{"formula": "gas-phase dissociative ionization e⁻ + SeMe(tBu) → SeMe + tBu⁺ + 2 e⁻", "xc": "r²SCAN-D4//ωB97X-D3(BJ)", "remark": "not checked against measurements", "thermochemical threshold E_th(0 K) [eV]": 8.99}
{"formula": "rutile SnO2", "sg": "P42/mnm", "case": "In on Sn's site next to interstitial H, charge +1, spin 1/2, about C1 symmetry, nucleus: Sn with 6 O at 2.01 to 2.18 Å, 2.18 Å from the atom with the most spin", "xc": "r²SCAN on HSE06 geometries", "remark": "the isotropic part lacks core polarization", "¹¹⁹Sn isotropic hyperfine parameter [MHz]": 123, "anisotropic part (A∥ − a)/2 of the ¹¹⁹Sn hyperfine interaction [MHz]": 5.09}
{"formula": "amorphous form of InGaZnO₄", "case": "O atom (bonded to 2 In and 1 Ga; 3.50 Å from the defect) at an O vacancy holding one H (charge -1; as H on metal; the missing O was bonded to 3 In and 1 Zn; nearest metals In at 1.7 Å, Zn at 1.7 Å, In at 2.1 Å, In at 2.5 Å and Ga at 3.6 Å)", "xc": "HSE06 on r²SCAN geometries", "remark": "such values missed their lab check; a learned potential made the glass; it may ionize in a larger cell; metals trap two of the electrons, and in HSE06 such forms are almost never as stable as charge +1", "¹⁷O quadrupole coupling constant (C_Q) [MHz]": 4.34}
{"formula": "amorphous Ru₄₆W₂₈N₂₆ with one W atom replaced by Zr", "case": "mean over sites", "xc": "RPBE on r²SCAN geometries", "remark": "not checked against measurements; a learned potential made the glass; only 2 sites gave a value; sites were chosen for an easy hop of the host's atom", "defect-pair binding energy with a neighbouring V_W (positive: attractive, negative: repulsive) [eV]": -0.12, "vacancy-mediated migration barrier into an adjacent W vacancy [eV]": 0.71, "vacancy-mechanism activation energy referenced to W self-diffusion, ΔE_m − E_b with E_b positive for attraction [eV]": -0.48}
{"formula": "tetragonal HfO₄Si", "sg": "I4₁/amd", "case": "Pd-for-Si substitution (PdSi)", "xc": "HSE", "highest stable charge state [e]": 1, "lowest value of q among the stable charge states [e]": -4}
{"formula": "aqueous Zr-O scission with OH⁻ as the etching species (Zr(OH)₃-OZr(OH)₃ cluster for ZrO₂)", "case": "4 further explicit waters, etchant at 1 mol/L, hydrolysis", "xc": "B3LYP-D4/C-PCM", "remark": "this method missed its lab check; the metal has fewer neighbors than in many solids, so may react far more easily than its film; the metal may hold too few waters; ωB97M-V's barriers on metals are below measured ones; forms with a further bridge, which can be much lower, were left out", "ΔG at 25 °C from the lower to the upper of the two points defining the ωB97M-V barrier [kJ/mol]": 39.9}
{"formula": "bare W(110)", "case": "one impact of a neutral 75 eV Ar atom, incident along the normal, on a line that passes 0.87 Å from W at the top and 0.84 Å from W 2.1 Å below the top, slab at 0 K, depths below the host's highest atom, negative above it", "xc": "r²SCAN molecular dynamics", "remark": "one trajectory, not a mean", "slab KE at t = 19.4 fs [eV]": 5.54, "slab KE at t = 23.3 fs [eV]": 16.37, "slab KE at t = 36.4 fs [eV]": 35.47, "slab KE at t = 49.6 fs [eV]": 32.92, "slab KE at t = 61.5 fs [eV]": 26.73, "slab KE at t = 73.3 fs [eV]": 25.72}
{"formula": "ZnTe", "sg": "F-43m", "case": "Al on Zn's site next to N on Te's site, charge 0, C3v symmetry", "xc": "RPBE at r²SCAN's lattice", "remark": "further local modes may be missing", "d(Al–N) at the defect (64-atom host supercell, 1 k-point) [Å]": 1.882}
{"formula": "monoclinic HfO2", "sg": "P21/c", "case": "In on Hf's site next to a vacancy of O, in its lowest form at each charge", "xc": "HSEsol", "remark": "the supercell may bias an open shell's anisotropy; not checked against measurements", "lowest eigenvalue of the elastic dipole tensor in charge state +2, with the Fermi level at the VBM (positive for lattice expansion) [eV]": -0.5, "middle of the three eigenvalues of the elastic dipole P, charge state q = +2, Fermi level pinned at the VBM, P > 0 for expansion [eV]": 2.0, "maximum eigenvalue of the elastic dipole tensor P_ij for q = +2 and E_F = E_VBM (positive = expansive) [eV]": 6.9}
{"formula": "amorphous indium-zinc oxide (1:3 In:Zn)", "case": "O atom (bonded to 1 In and 4 Zn; 3.26 Å from the defect) at an O vacancy (charge 0; the missing O was bonded to 1 In and 3 Zn; nearest metals In at 1.7 Å, Zn at 1.8 Å, Zn at 2.1 Å, Zn at 2.5 Å and In at 3.3 Å)", "xc": "r²SCAN", "remark": "such values missed their lab check; a learned potential made the glass; it may ionize in a larger cell", "¹⁷O quadrupole coupling constant (C_Q) [MHz]": 2.93, "asymmetry parameter η of the electric field gradient tensor": 0.13}
{"formula": "amorphous SiO_x network with stoichiometry x = 1.75 (represented by Si₄₀O₇₀)", "case": "one He atom, at one cell's bottleneck, in a ring of 8 Si and 7 O atoms, centred 2.25 Å from the nearest atom of the undisturbed glass, closest contact He to O 2.35 Å", "xc": "rev-vdW-DF2 on r²SCAN+rVV10 geometries", "remark": "not checked against measurements; the glass is a bond-switching model", "permeation energy barrier ΔE_perm (top of the easiest pathway through the glass, with the free gas as zero) [eV]": 0.26, "percolation barrier for diffusion through the glass, measured from the deepest site [eV]": 0.32}
{"formula": "sp²-bonded a-BN", "case": "reaction B-N + H2S → B-SH + H-N of one molecule with one B-N bond, at one 1.42 Å bond picked as typical, with the attacked B bonded to 3 N, and the leaving N to 3 B at angles of 102° and 115° to the bond", "xc": "PBE0-D3(BJ) on r²SCAN+rVV10 geometries", "remark": "barely checked against measurements; the glass is a bond-switching model; probably about 0.2 eV too low, to judge by coupled cluster on molecules; the attacked bond doesn't fully break", "energy of the transition state with respect to the separated reactants (free molecule and glass) [eV]": 1.72, "E_act with respect to the molecule's most favorable state next to the bond [eV]": 1.78}
{"formula": "wz-ZnO:Li,Y with 8.33% Li and 8.33% Y as percentages of all cation sites", "case": "stress-free, one quasi-random Zn40Li4Y4O48 cell", "xc": "GGA-PBEsol", "remark": "not checked against measurements", "v_L along c at constant D [km/s]": 5.70}
{"formula": "α-AlF3(01-12) with one added AlF3 unit", "case": "reaction Al* + 3 F* + Hdmae(g) → AlF2(dmae)(g) + HF(g) (dmae = 2-dimethylaminoethoxide) at the added Al atom (originally bonded to 5 F), 1.92 nm² cell", "xc": "HSE06-D3(BJ)//r²SCAN+rVV10", "remark": "r2SCAN+rVV10 missed its lab check on which materials etch", "overall reaction energy per atom removed [eV]": 2.31}
{"formula": "electron-induced fragmentation of a free PH₂(NiPr₂) molecule into PH₂ + NiPr₂⁺ + 2e⁻ with the ion in a rearranged structure", "xc": "ωB97M-V//ωB97X-D3(BJ)", "remark": "not checked against measurements", "thermochemical threshold E_th(0 K) [eV]": 7.36}
{"formula": "H-phase MoTe₂ monolayer supported on a polar α-In₂Se₃-like Ga₂S₃ monolayer", "case": "1×1 on 1×1 cells, the polar layer strained to fit, as the polar layer's dipole switches from away from H-MoTe2 to toward it", "xc": "optB86b-vdW", "remark": "not checked against measurements; sensitive to the choice of valence shells", "area-normalised change in total energy [meV/Å^2]": 1.76}
{"formula": "cubic O₃Y₂", "sg": "Ia3̄", "case": "Mn in an interstitial position (Mnᵢ), in the lowest form on its migration path", "xc": "r²SCAN", "remark": "a rival form or path lies close; not checked against measurements", "defect relaxation volume in charge state +2 at E_F = E_VBM [Å3]": 12.1, "Ω_rel for q = +2 with E_F at the conduction-band minimum [Å3]": 20.8}
{"formula": "trigonal Al₃Pd₂", "sg": "P3̄m1", "case": "free-standing (0001) nanofilm (thickness 0.52 nm), 5 atomic layers, both faces Al-terminated and cut 1.02 Å above the next Pd layer", "xc": "RPBE on rescaled r²SCAN geometries", "remark": "this method missed its lab check on elements' work functions", "WF [eV]": 4.28}
{"formula": "dissociation of adsorbed HCOOH into adsorbed COOH and H on F-precovered Ir(211) (12.8 F atoms per nm²)", "case": "1.09 nm² cell", "xc": "RPBE//rev-vdW-DF2", "remark": "the layer rearranges into a higher form than its reference, and a lower one may exist; any barrier to entering the layer is left out", "transition-state energy relative to the gas-phase reactant [eV]": 1.63}
{"formula": "rutile-type TiO₂ with 1 Er and 1 Ta substituted on the Ti sublattice per 16-formula-unit cell", "case": "lowest arrangement found, stress-free, space group Cm, the ideal rutile cell's axes a ≤ b", "xc": "DFT-LDA", "remark": "not checked against measurements; the rutile cell can't hold a distortion that may lower it; functionals disagree on how polar it is; the cell is polar, so this may be a frozen ferroelectric's response; undoped rutile TiO2 comes out much too soft; includes local shifts around the defects", "ionic contribution to the polarization based on formal charges [μC/cm2]": 2.5}
{"formula": "α-cristobalite SiO₂(101) surface with 2.4 trimethylsiloxy and 2.4 OH groups per nm²", "case": "band of the umbrella of CH3 bonded to Si (3 modes per cell) at the reacting site before the step O-H* + HfCl4 → O-HfCl3* + HCl, 1.6 nm² cell", "xc": "GGA-PBEsol", "remark": "such values missed their lab check in r2SCAN+rVV10; one of several forms of this termination", "harmonic band position averaged over modes with intensities as weights [cm⁻¹]": 1211}
{"formula": "bare TiN(100)", "case": "one impact of a neutral 25 eV Cl atom, incident along the normal, aimed at a point 0.1 Å from the highest Ti atom, on a line that passes 0.10 Å from Ti 0.2 Å below the top and 0.10 Å from N 2.2 Å below the top, slab at 0 K, at the moment of the greatest force on the projectile", "xc": "RPBE on r²SCAN geometries", "remark": "not checked against measurements; one trajectory, not a mean", "E_pot relative to the resting slab plus the isolated projectile [eV]": 17.13}
{"formula": "F-passivated 2×1 Si(100) surface with each dimer atom capped by a single F", "case": "one impact of a neutral 5 eV Cl atom, incident along the normal, aimed at a point 0.1 Å from the highest Si atom, on a line that passes 0.59 Å from F 1.5 Å above the top and 0.10 Å from Si at the top, slab at 0 K, at the moment of the greatest force on the projectile", "xc": "r²SCAN+rVV10 on r²SCAN geometries", "remark": "not checked against measurements; one trajectory, not a mean", "E_pot relative to the resting slab plus the isolated projectile [eV]": 1.69}
{"formula": "amorphous In-Ga-Zn oxide (In:Ga:Zn = 1:3:2)", "case": "In atom (bonded to 6 O; 3.61 Å from the defect) at interstitial H (charge -1; as a hydroxyl; nearest metals Zn at 2.3 Å, Zn at 2.4 Å, Ga at 2.6 Å, In at 2.6 Å and In at 3.0 Å)", "xc": "r²SCAN", "remark": "not checked against measurements; a learned potential made the glass; metals trap two of the electrons, and in HSE06 such forms are almost never as stable as charge +1; without the cell's charged background, about 0.2 eV higher per unit of positive charge; with the core hole its sign may differ", "initial-state In 1s core-level shift (CLS) from the mean In binding energy in the defect-free film [eV]": -0.31, "initial-state contribution to the In 1s binding energy shift, referenced to the same atom with no defect present [eV]": 0.00}